Crystal	Symmetry	Theory	Remark	Formation energy [eV/atom]	expt.
orthorhombic Mg2CdZnSe4	Pmm2, No. 25	r2SCAN+D3(BJ)-ATM	-	-1.11	-
Fe2CoSn3	Cmmm	HSE06	-	-0.02	-
CsNa2BN2	I4/mmm	PBEsol	-	-0.55	-
orthorhombic Ba4Ag3AuAs2P2	Imm2, No. 44	PET-OMat-S (machine-learned potential)	-	-0.79	-
rhombohedral RbBrF2	R-3m, No. 166	vdW-DF3-opt1	-	-1.93	-
hexagonal Ag3In	P63/mmc, No. 194	PBEsol	-	-0.07	-
tetragonal Ta2PdAu3	P4mm, No. 99	MACE-MPA-0 (machine-learned potential)	-	-0.15	-
orthorhombic HfSnGe2O8	Imm2, No. 44	optB88-vdW	doubtful: it includes the strain energy of another functional's geometry	-2.29	-
TiNb2Sb	P42/mmc	r2SCAN+D3(BJ)-ATM+SOC	-	-0.39	-
rhombohedral Sn2CSi	R3m, No. 160	PET-OMAD-S (machine-learned potential)	-	0.50	-
trigonal HfTi3Si2C6	P3m1, No. 156	r2SCAN	-	-0.27	-
rhombohedral PbHg4SeTe4	R3m, No. 160	rSCAN	doubtful: it includes the strain energy of another functional's geometry	-0.20	-
tetragonal Zn2SnSiN4	I-4, No. 82	LDA	-	-0.70	-
orthorhombic SiSe (silicon monoselenide)	Cmc21, No. 36	HSE06	doubtful: it includes the strain energy of another functional's geometry	-0.34	-
monoclinic ZrTaNbSi6	P2, No. 3	SCAN	-	-0.48	-
monoclinic K2Na2GeO4	C2/m, No. 12	HSE06	-	-1.32	-
trigonal NbMoGe2	P3m1, No. 156	LDA	-	-0.21	-
trigonal Cs2PbF6	P-3m1, No. 164	r2SCAN+rVV10	-	-2.71	-
tetragonal Au3Zn2	I4/mmm, No. 139	mBEEF	doubtful: it includes the strain energy of another functional's geometry	-0.21	-
Mg3SnS4	P4/mmm	LDA	doubtful: it includes the strain energy of another functional's geometry	-1.24	-
LaHgHfAs3	P21/m	PET-OMat-S (machine-learned potential)	-	-0.78	-
trigonal CaMgRh2Ge2	P-3m1, No. 164	PET-OMat-S (machine-learned potential)	-	-0.67	-
monoclinic In2AlP2Sb	Cm, No. 8	optB86b-vdW	doubtful: it includes the strain energy of another functional's geometry	-0.23	-
NaH2N	P-421m	RPA@r2SCAN	-	-0.35	NaH2N (Fddd): formation enthalpy = -123.8 kJ/mol, or -0.3208 eV/atom (298.15 K)
orthorhombic ordered Sc0.625Ga0.375N	Immm, No. 71	PBEsol	-	-1.29	-
cubic RbVN2	Fd-3m, No. 227	RPA@r2SCAN	-	-0.67	-
orthorhombic Hf2V2CN3	Pmm2, No. 25	rVV10	doubtful: it includes the strain energy of another functional's geometry	-1.17	-
monoclinic Sr2Ca4TeSe2S3	C2, No. 5	optB86b-vdW	doubtful: it includes the strain energy of another functional's geometry	-2.14	-
rhombohedral Tl2SnPbBr6	R3, No. 146	r2SCAN	-	-1.06	-
PtCu	P4/nmm	HSE06	doubtful: it includes the strain energy of another functional's geometry	-0.15	-
ZrPd2Ga	P63/mmc	PBEsol	-	-0.78	-
trigonal RuTeF	P3m1, No. 156	r2SCAN-L	doubtful: it includes the strain energy of another functional's geometry	-0.64	-